DFT results

Q: What does DFT-r2SCAN give for Nb4CrSi3 (space group I4/mcm, #140)?
A: The maximum local moment m_max is 2.49 μ_B, the magnetization is 0.00 T, the spin polarization ratio at the Fermi energy (absolute value) is 0.00 % and the energy of the lowest non-ferromagnetic order relative to the ferromagnetic state is -288 meV per magnetic atom.

Task: estimate the DFT-r2SCAN result for CsRbLa2Th2Ti2O12 (space group P4mm, #99).
Answer: crystal density 6.62 g/cc, formation energy with respect to competing phases 39 meV per atom and cohesion energy 6.71 eV/atom

Task: estimate the optB86b-vdW result for GaCl2F (space group P63/m, #176).
Answer: net magnetization 0.00 μB/atom

Q: What does DFT-r2SCAN give for the (107) face of Ti2NbB4 (space group Imm2, #44)?
A: The specific surface energy is 3.25 J/m².